DFT results

* 2×1-reconstructed clean Ge(001), reaction PH3(g) → PH2* + H* (dissociative adsorption) at neighbouring atoms of two dimers in one row (bare Ge and bare Ge), lateral cell area of 2.56 nm²: HSE06-D3(BJ)//r²SCAN+rVV10 (remark: r2SCAN+rVV10 missed its lab check on barriers) activation barrier (from the adsorbed state) 0.75 eV, transition-state energy (relative to the separated reactants) -0.38 eV, reverse barrier 0.99 eV
* otherwise H-terminated Si(110), reaction P(SiH3)3(g) → P(SiH3)2* + SiH3* (dissociative adsorption) at two bonded surface atoms (bare Si and bare Si), lateral cell area of 1.25 nm²: HSE06-D3(BJ)//r²SCAN+rVV10 with a ωB97M-V cluster correction (remark: r2SCAN+rVV10 missed its lab check on barriers) activation barrier (from the adsorbed state) 0.29 eV, transition-state energy (relative to the separated reactants) -1.03 eV, reverse barrier 1.30 eV
* amorphous SiO2 with 4.1 × 10¹⁴ F atoms/cm², etch step (*O)SiF3 + CH3F(g) → *OCH3 + SiF4(g) (CH3F breaking the last Si-O back bond; once the site has reacted with 1 HF), four-coordinate Si site, Si-F = 1.56/1.57/1.57 Å and Si-O = 1.61 Å in the initial state, 1.61 Å bond dissociates, 1.45 nm² periodic cell: HSE06-D3(BJ)//r²SCAN+rVV10 (remark: r2SCAN+rVV10 missed its lab check on barriers; one patch of a glass that a learned potential made; one site of one small amorphous model; the surface is metastable, as it has a lower form) activation barrier (from the adsorbed state) 2.47 eV, transition-state energy (relative to the separated reactants) 2.35 eV, reverse barrier (from the adsorbed products) 2.73 eV, overall barrier (largest rise from any state to a later one, desorption included) 2.47 eV
* hydrogen-passivated (2×1) reconstruction of the silicon (001) surface, outside the reaction site, reaction Ge2H6(g) → GeH3* + GeH3* (dissociative adsorption; GeH3 goes to the Si atom and GeH3 to the Ge atom) at the two atoms of one dimer (bare Si and bare Ge), lateral cell area of 2.36 nm²: HSE06-D3(BJ)//r²SCAN+rVV10 (remark: r2SCAN+rVV10 missed its lab check on barriers; a lower path may exist) activation barrier (from the adsorbed state) 0.76 eV, transition-state energy (relative to the separated reactants) 0.05 eV, overall barrier (largest rise from any state to a later one) 0.76 eV
* amorphous Si3N4 with 4.3 NH2 and 4.3 NH per nm², carrying the product of N-H* + WCl5 → N-WCl4* + HCl, reaction WCl4* + H2 → WHCl3* + HCl, 1.16 nm² cell: optB88-vdW//r²SCAN+rVV10 (remark: not checked against measurements; its edge-sharing tetrahedra may be unusually reactive; one patch of a glass that a learned potential made; the slab has a lower form) activation barrier (from the adsorbed state) 1.19 eV, transition-state energy (relative to the separated reactants) 1.13 eV, reaction energy (from the separated reactants to the adsorbed products) 0.76 eV, reaction energy (from the separated reactants to the separated products) 1.28 eV, desorption energy of the gaseous product 0.52 eV